Relaxed structures from a DFT study of these cases:
- (diisopropylamino)silane adsorbed on a full inhibitor layer of aniline (bound by aniline → C6H6N* + ½ H2; 2.7 per nm²) on bare W(110)
- the reaction SiH3(NiPr2) → SiH2(NiPr2)* + H* (SiH3(NiPr2) = (diisopropylamino)silane) at a full inhibitor layer of aniline (bound by aniline → C6H6N* + ½ H2; 2.7 per nm²) on bare W(110)
- the reaction [C6H5N]H* + SiH3(NiPr2) → [C6H5N]SiH3* + HNiPr2 (SiH3(NiPr2) = (diisopropylamino)silane) at a full inhibitor layer of aniline (bound by aniline → C6H6N* + ½ H2; 2.7 per nm²) on bare W(110)
- the reaction SiH3(NiPr2) → SiH3* + NiPr2* (SiH3(NiPr2) = (diisopropylamino)silane) at a full inhibitor layer of aniline (bound by aniline → C6H6N* + ½ H2; 2.7 per nm²) on bare W(110)
- (diisopropylamino)silane adsorbed on a full inhibitor layer of aniline (bound by aniline → C6H6N* + ½ H2; 2.7 per nm²), less one molecule per cell, on bare W(110)
- the reaction SiH3(NiPr2) → SiH2(NiPr2)* + H* (SiH3(NiPr2) = (diisopropylamino)silane) at a full inhibitor layer of aniline (bound by aniline → C6H6N* + ½ H2; 2.7 per nm²), less one molecule per cell, on bare W(110)

They can include metastable forms and reference structures, such as a clean host or a free molecule. Learned potentials proposed many of the starting structures, and made any amorphous part.

A slab (C24H26N4SiW84), relaxed in r2SCAN+rVV10 with the first 42 atoms held:
139
Lattice="12.9382 0 0 -5.9863 11.47 0 0 0 27.5" pbc="T T F"
W 3.862 0.273 6
W 11.586 0.819 6
W 6.373 1.365 6
W 1.159 1.912 6
W 8.883 2.458 6
W 3.669 3.004 6
W -1.545 3.55 6
W 6.179 4.096 6
W 0.965 4.643 6
W 8.69 5.189 6
W 3.476 5.735 6
W -1.738 6.281 6
W 5.986 6.827 6
W 0.772 7.374 6
W 8.497 7.92 6
W 3.283 8.466 6
W -1.931 9.012 6
W 5.793 9.558 6
W 0.579 10.104 6
W -4.635 10.651 6
W 3.09 11.197 6
W 0 0 8.235
W 7.724 0.546 8.235
W 2.51 1.092 8.235
W 10.235 1.639 8.235
W 5.021 2.185 8.235
W -0.193 2.731 8.235
W 7.531 3.277 8.235
W 2.317 3.823 8.235
W 10.042 4.37 8.235
W 4.828 4.916 8.235
W -0.386 5.462 8.235
W 7.338 6.008 8.235
W 2.124 6.554 8.235
W -3.09 7.101 8.235
W 4.635 7.647 8.235
W -0.579 8.193 8.235
W 7.145 8.739 8.235
W 1.931 9.285 8.235
W -3.283 9.832 8.235
W 4.441 10.378 8.235
W -0.772 10.924 8.235
W 3.875 0.275 10.438
W 3.287 8.45 10.443
W 0.588 10.102 10.429
W 3.115 11.166 10.42
W 11.591 0.835 10.452
W 6.358 1.363 10.462
W 1.157 1.921 10.522
W 8.891 2.461 10.479
W 3.644 3.011 10.48
W -1.528 3.578 10.466
W 6.204 4.081 10.468
W 0.966 4.646 10.512
W 8.686 5.199 10.457
W 3.459 5.742 10.485
W -1.748 6.273 10.477
W 5.996 6.819 10.464
W 0.743 7.376 10.464
W 8.476 7.927 10.47
W -1.932 9.02 10.48
W 5.807 9.552 10.516
W -4.623 10.662 10.501
W 7.852 0.523 12.584
W 10.261 1.666 12.598
W -0.181 2.758 12.638
W 4.859 4.862 12.633
W -0.583 8.25 12.612
W -3.275 9.855 12.631
W 4.414 10.407 12.585
W 2.635 1.078 12.707
W 5.03 2.156 12.655
W 7.503 3.263 12.711
W 9.994 4.328 12.66
W 7.336 5.993 12.7
W 2.082 6.565 12.656
W -3.108 7.155 12.662
W 4.645 7.621 12.72
W 7.094 8.743 12.684
W 1.942 9.239 12.675
W -0.686 10.939 12.703
W 12.806 0.012 12.826
W 2.283 3.902 12.847
W -0.422 5.546 12.824
N 6.293 2.131 14.358
N 0.954 3.101 14.427
H 9.969 3.992 14.443
N 2.714 5.573 14.388
C 6.637 0.73 14.541
H -2.907 7.416 14.466
C 4.084 5.984 14.577
C -5.075 10.373 14.622
C -3.73 11.055 14.59
C 8.058 0.469 14.744
C 0.981 1.704 14.661
Si -2.508 5.713 14.693
C 0.119 9.789 14.707
C 2.488 10.531 14.689
C 2.277 1.052 14.815
C 5.02 4.897 14.82
C 5.862 7.664 14.835
C 1.545 9.453 14.847
C -0.359 11.17 14.832
C 6.433 5.241 14.898
N -0.768 5.713 14.925
C 6.866 6.595 14.926
C 4.446 7.356 14.884
C -0.242 1.037 15.009
H 7.916 9.335 14.958
H 3.511 10.346 15.042
H 0.42 3.653 15.093
H -0.551 9.028 15.113
H -2.947 10.526 15.144
C 6.689 11.1 15.077
H 6.076 2.624 15.224
H 2.152 5.602 15.237
H 8.654 1.188 15.3
H 11.837 1.626 15.314
H 7.115 4.507 15.317
H 6.122 8.592 15.33
H 4.636 4.036 15.36
H 7.79 6.816 15.445
H 3.752 8.005 15.403
H 2.959 1.475 15.549
H 1.794 8.601 15.473
H 5.851 10.581 15.523
H -1.199 11.408 15.479
H 9.777 5.682 16.04
C -0.236 6.168 16.136
H -1.651 7.779 16.324
H 1.207 4.582 16.458
C 0.811 5.521 16.823
C -0.794 7.293 16.778
C 1.328 6.027 18.011
C -0.278 7.795 17.962
H -0.728 8.676 18.404
H 2.138 5.498 18.499
C 0.805 7.18 18.581
H 1.213 7.575 19.503

A slab (C24H35N4SiW84), relaxed in r2SCAN+rVV10 with the first 42 atoms held:
148
Lattice="12.9382 0 0 -5.9863 11.47 0 0 0 25" pbc="T T F"
W 3.862 0.273 6
W 11.586 0.819 6
W 6.373 1.365 6
W 1.159 1.912 6
W 8.883 2.458 6
W 3.669 3.004 6
W -1.545 3.55 6
W 6.179 4.096 6
W 0.965 4.643 6
W 8.69 5.189 6
W 3.476 5.735 6
W -1.738 6.281 6
W 5.986 6.827 6
W 0.772 7.374 6
W 8.497 7.92 6
W 3.283 8.466 6
W -1.931 9.012 6
W 5.793 9.558 6
W 0.579 10.104 6
W -4.635 10.651 6
W 3.09 11.197 6
W 0 0 8.235
W 7.724 0.546 8.235
W 2.51 1.092 8.235
W 10.235 1.639 8.235
W 5.021 2.185 8.235
W -0.193 2.731 8.235
W 7.531 3.277 8.235
W 2.317 3.823 8.235
W 10.042 4.37 8.235
W 4.828 4.916 8.235
W -0.386 5.462 8.235
W 7.338 6.008 8.235
W 2.124 6.554 8.235
W -3.09 7.101 8.235
W 4.635 7.647 8.235
W -0.579 8.193 8.235
W 7.145 8.739 8.235
W 1.931 9.285 8.235
W -3.283 9.832 8.235
W 4.441 10.378 8.235
W -0.772 10.924 8.235
W 3.874 0.276 10.441
W 3.287 8.446 10.447
W 0.59 10.104 10.428
W 3.117 11.165 10.42
W 11.592 0.837 10.462
W 6.357 1.361 10.464
W 1.151 1.92 10.53
W 8.894 2.466 10.487
W 3.643 3.009 10.485
W -1.537 3.567 10.463
W 6.205 4.079 10.469
W 0.971 4.643 10.499
W 8.69 5.196 10.47
W 3.459 5.743 10.488
W -1.755 6.282 10.452
W 5.993 6.814 10.463
W 0.75 7.387 10.453
W 8.472 7.927 10.464
W -1.928 9.023 10.478
W 5.804 9.55 10.514
W -4.624 10.661 10.5
W 7.849 0.522 12.577
W 10.261 1.668 12.615
W 4.85 4.854 12.639
W -0.584 8.257 12.635
W -3.273 9.86 12.636
W 4.414 10.403 12.587
W 2.639 1.075 12.716
W 5.037 2.15 12.657
W -0.19 2.754 12.678
W 7.505 3.263 12.726
W 9.982 4.307 12.713
W -0.431 5.54 12.661
W 7.328 5.984 12.7
W 2.078 6.567 12.672
W -3.112 7.164 12.653
W 4.642 7.611 12.724
W 7.099 8.735 12.668
W 1.936 9.231 12.671
W -0.686 10.924 12.708
W 12.811 0.011 12.83
W 2.263 3.897 12.841
N 6.297 2.121 14.368
N 0.994 3.069 14.44
N 2.671 5.572 14.422
H -3.12 7.384 14.424
C 6.651 0.725 14.546
H 9.981 4.304 14.538
H -0.422 5.564 14.486
Si -2.162 5.862 14.543
C 4.055 5.962 14.594
C -5.025 10.331 14.619
C -3.683 11.018 14.6
C 8.075 0.471 14.734
C 1.029 1.664 14.675
C 0.141 9.781 14.721
C 2.511 10.534 14.653
C 2.323 1.014 14.831
C 4.972 4.856 14.82
C 5.882 7.6 14.842
C 1.572 9.449 14.839
C -0.343 11.163 14.838
C 6.395 5.168 14.862
C 6.867 6.512 14.914
C 4.46 7.328 14.895
C -0.193 0.99 15.023
H 7.965 9.291 14.953
H 3.54 10.351 14.994
H -0.523 9.02 15.138
H -2.899 10.487 15.148
C 6.738 11.054 15.076
H 6.055 2.601 15.235
H 0.611 3.631 15.195
H 8.676 1.186 15.291
H 11.884 1.566 15.336
H 7.061 4.415 15.27
H 2.117 5.551 15.278
H 6.171 8.526 15.324
H 4.583 3.997 15.36
H 7.803 6.698 15.429
H 3.788 8.001 15.414
H 1.841 8.608 15.469
H 5.902 10.53 15.519
H -1.177 11.401 15.493
H 3.012 1.436 15.557
H -1.385 3.485 16.005
H -2.076 8.088 15.97
N -2.283 6.063 16.259
H 8.995 3.792 16.351
H 0.117 7.229 16.728
C -2.038 7.399 16.821
C -1.262 3.919 17
H -0.27 4.373 17.066
C -2.347 4.964 17.235
C 9.207 4.316 17.287
H 8.823 7.803 17.284
H 8.434 5.072 17.438
C -0.65 7.519 17.451
H -1.323 3.111 17.734
C -3.142 7.844 17.778
H -0.452 8.546 17.766
H 9.152 3.59 18.103
H -2.965 8.871 18.105
H -2.161 5.41 18.217
H -0.553 6.877 18.33
H -3.188 7.218 18.672

A slab (C24H35N4SiW84), relaxed in r2SCAN+rVV10 with the first 42 atoms held:
148
Lattice="12.9382 0 0 -5.9863 11.47 0 0 0 25" pbc="T T F"
W 3.862 0.273 6
W 11.586 0.819 6
W 6.373 1.365 6
W 1.159 1.912 6
W 8.883 2.458 6
W 3.669 3.004 6
W -1.545 3.55 6
W 6.179 4.096 6
W 0.965 4.643 6
W 8.69 5.189 6
W 3.476 5.735 6
W -1.738 6.281 6
W 5.986 6.827 6
W 0.772 7.374 6
W 8.497 7.92 6
W 3.283 8.466 6
W -1.931 9.012 6
W 5.793 9.558 6
W 0.579 10.104 6
W -4.635 10.651 6
W 3.09 11.197 6
W 0 0 8.235
W 7.724 0.546 8.235
W 2.51 1.092 8.235
W 10.235 1.639 8.235
W 5.021 2.185 8.235
W -0.193 2.731 8.235
W 7.531 3.277 8.235
W 2.317 3.823 8.235
W 10.042 4.37 8.235
W 4.828 4.916 8.235
W -0.386 5.462 8.235
W 7.338 6.008 8.235
W 2.124 6.554 8.235
W -3.09 7.101 8.235
W 4.635 7.647 8.235
W -0.579 8.193 8.235
W 7.145 8.739 8.235
W 1.931 9.285 8.235
W -3.283 9.832 8.235
W 4.441 10.378 8.235
W -0.772 10.924 8.235
W 3.872 0.274 10.443
W -1.752 6.296 10.447
W 3.288 8.448 10.444
W 0.587 10.099 10.433
W 3.116 11.164 10.418
W 11.589 0.839 10.462
W 6.356 1.36 10.469
W 1.15 1.916 10.531
W 8.888 2.463 10.482
W 3.643 3.004 10.486
W -1.554 3.574 10.472
W 6.204 4.078 10.47
W 0.972 4.638 10.49
W 8.696 5.186 10.483
W 3.463 5.739 10.479
W 5.991 6.81 10.456
W 0.753 7.388 10.45
W 8.475 7.924 10.473
W -1.926 9.027 10.486
W 5.804 9.554 10.513
W -4.627 10.662 10.499
W 7.853 0.517 12.58
W 10.259 1.704 12.611
W 4.845 4.841 12.638
W -0.4 5.498 12.635
W 2.1 6.564 12.638
W 4.402 10.413 12.581
W 2.634 1.05 12.723
W 5.037 2.143 12.662
W -0.192 2.756 12.686
W 7.533 3.255 12.718
W 10.034 4.353 12.689
W 7.308 5.994 12.718
W -3.14 7.166 12.693
W 4.635 7.606 12.719
W -0.585 8.226 12.662
W 7.059 8.756 12.651
W 1.924 9.225 12.682
W -3.262 9.843 12.653
W -0.684 10.911 12.716
W 12.802 0.014 12.839
W 2.28 3.895 12.829
H 8.953 5.783 13.694
H -3.428 8.447 13.957
N 6.297 2.131 14.368
N 1.022 3.093 14.424
N 2.655 5.562 14.4
H -0.196 5.546 14.452
Si -1.727 6.3 14.516
C 6.654 0.735 14.552
C 4.031 5.962 14.584
C 2.524 10.547 14.637
C -3.737 11.028 14.626
C 8.078 0.483 14.732
C 1.021 1.695 14.671
C 0.162 9.793 14.742
C -5.1 10.383 14.659
C 2.3 1.025 14.835
C 4.957 4.867 14.822
C 1.59 9.46 14.848
C -0.333 11.168 14.847
C 6.374 5.201 14.878
C 6.82 6.555 14.922
C 4.412 7.333 14.892
C 5.823 7.63 14.851
C -0.225 1.063 15.014
H 7.858 9.343 14.986
H 3.558 10.373 14.97
C 6.679 11.128 15.099
H 6.062 2.618 15.233
H 0.648 3.668 15.174
H 2.09 5.549 15.25
H -0.496 9.031 15.158
H -2.97 10.504 15.203
H 8.682 1.202 15.28
H 11.868 1.668 15.317
H 7.046 4.46 15.297
H 6.097 8.565 15.326
H 4.575 4.011 15.371
H 7.748 6.763 15.44
H 3.719 7.999 15.39
H 1.863 8.627 15.488
H 5.827 10.628 15.539
H -1.178 11.402 15.49
H 2.995 1.444 15.559
H -1.165 3.784 15.945
H 9.307 4.231 15.922
H -2.114 8.453 15.984
N -1.968 6.416 16.223
C -2.096 7.753 16.827
C -1.08 4.217 16.946
C 9.397 4.627 16.942
H 8.671 7.802 16.946
H -0.085 4.655 17.067
C -2.166 5.269 17.123
H 8.596 5.35 17.099
H 0.04 7.948 17.141
H 9.258 3.798 17.641
C -3.402 7.974 17.588
H -1.197 3.41 17.672
C -0.887 8.084 17.701
H -3.445 9.006 17.945
H -0.929 9.119 18.049
H -2.093 5.655 18.145
H -3.486 7.32 18.459
H -0.851 7.437 18.582

A slab (C24H35N4SiW84), relaxed in r2SCAN+rVV10 with the first 42 atoms held:
148
Lattice="12.9382 0 0 -5.9863 11.47 0 0 0 25" pbc="T T F"
W 3.862 0.273 6
W 11.586 0.819 6
W 6.373 1.365 6
W 1.159 1.912 6
W 8.883 2.458 6
W 3.669 3.004 6
W -1.545 3.55 6
W 6.179 4.096 6
W 0.965 4.643 6
W 8.69 5.189 6
W 3.476 5.735 6
W -1.738 6.281 6
W 5.986 6.827 6
W 0.772 7.374 6
W 8.497 7.92 6
W 3.283 8.466 6
W -1.931 9.012 6
W 5.793 9.558 6
W 0.579 10.104 6
W -4.635 10.651 6
W 3.09 11.197 6
W 0 0 8.235
W 7.724 0.546 8.235
W 2.51 1.092 8.235
W 10.235 1.639 8.235
W 5.021 2.185 8.235
W -0.193 2.731 8.235
W 7.531 3.277 8.235
W 2.317 3.823 8.235
W 10.042 4.37 8.235
W 4.828 4.916 8.235
W -0.386 5.462 8.235
W 7.338 6.008 8.235
W 2.124 6.554 8.235
W -3.09 7.101 8.235
W 4.635 7.647 8.235
W -0.579 8.193 8.235
W 7.145 8.739 8.235
W 1.931 9.285 8.235
W -3.283 9.832 8.235
W 4.441 10.378 8.235
W -0.772 10.924 8.235
W 3.872 0.277 10.44
W -1.755 6.283 10.447
W 0.591 10.1 10.435
W 3.115 11.163 10.422
W 11.591 0.839 10.461
W 6.356 1.36 10.464
W 1.15 1.923 10.529
W 8.89 2.463 10.489
W 3.643 3.01 10.483
W -1.543 3.567 10.462
W 6.207 4.081 10.478
W 0.974 4.642 10.492
W 8.682 5.194 10.481
W 3.463 5.743 10.488
W 5.997 6.813 10.479
W 0.754 7.391 10.452
W 8.47 7.929 10.454
W 3.29 8.444 10.451
W -1.921 9.026 10.477
W 5.8 9.552 10.509
W -4.624 10.665 10.492
W 7.849 0.517 12.585
W 10.259 1.671 12.611
W 4.842 4.846 12.638
W -0.427 5.53 12.623
W -3.088 7.166 12.622
W -3.263 9.862 12.628
W 4.42 10.395 12.582
W 2.629 1.075 12.713
W 5.034 2.144 12.655
W -0.189 2.755 12.681
W 7.505 3.255 12.725
W 9.989 4.305 12.712
W 2.082 6.568 12.66
W 4.641 7.601 12.745
W -0.612 8.249 12.668
W 7.101 8.776 12.659
W 1.936 9.229 12.678
W -0.684 10.926 12.708
W 12.808 0.019 12.827
W 2.255 3.902 12.846
W 7.322 5.98 12.763
H 8.267 7.424 13.593
N 6.28 2.101 14.372
N 0.997 3.087 14.444
N 2.615 5.557 14.418
C 6.633 0.705 14.546
H 10.071 4.37 14.54
H -0.468 5.522 14.464
Si -2.138 5.943 14.523
C 3.999 5.925 14.598
C -5.058 10.351 14.631
C -3.71 11.027 14.596
C 8.057 0.456 14.745
C 1.027 1.683 14.674
C 0.133 9.758 14.699
C 2.497 10.52 14.682
C 2.312 1.021 14.833
C 4.886 4.794 14.83
C -0.359 11.139 14.834
C 6.302 5.079 14.943
C 4.42 7.281 14.924
C 5.841 7.521 14.905
C 1.562 9.435 14.85
C -0.209 1.024 15.007
C 6.786 6.401 14.999
H 7.92 9.319 14.985
H 3.523 10.342 15.028
H -0.536 8.99 15.1
H -2.927 10.486 15.135
C 6.709 11.087 15.073
H 6.032 2.572 15.243
H 0.609 3.647 15.199
H 8.651 1.18 15.297
H 11.876 1.614 15.319
H 4.465 3.929 15.333
H 6.961 4.309 15.324
H 2.051 5.554 15.268
H 3.746 7.962 15.429
H 6.16 8.446 15.372
H 7.74 6.56 15.49
H 1.823 8.588 15.476
H 5.866 10.57 15.513
H -1.192 11.368 15.493
H 3.008 1.433 15.559
H -2.275 8.194 15.857
H -1.348 3.61 16.074
N -2.32 6.181 16.229
H 9.03 3.882 16.342
C -2.233 7.554 16.748
H -0.067 7.538 16.829
C -1.241 4.098 17.046
H -0.266 4.592 17.086
H 8.574 7.801 17.084
C -2.365 5.111 17.238
C 9.214 4.411 17.282
H 8.41 5.135 17.429
C -0.909 7.816 17.467
C -3.425 7.937 17.623
H -0.808 8.873 17.725
H -1.271 3.324 17.817
H -3.349 8.986 17.92
H 9.18 3.683 18.097
H -2.21 5.587 18.211
H -0.838 7.241 18.394
H -3.47 7.339 18.536
